Computed values

* 4H-SiC [P6₃mc], F–Mg defect pair (F_C–Mg_Si), 4H polytype, charge 0, spin 1/2, on the hexagonal site of C and the quasi-cubic site of Si, about C1 symmetry, nucleus: F with 2 Si at 1.80 to 2.03 Å and 1 Mg at 2.06 Å, part of the defect, 2.62 Å from the atom with the most spin: HSE06 (remark: this charge is never the stable one) local spin population from Voronoi analysis 0.112 electrons, s-orbital spin population in the atom's PAW sphere 0.012 electrons, atomic p spin population ρ_p (PAW sphere) 0.023 electrons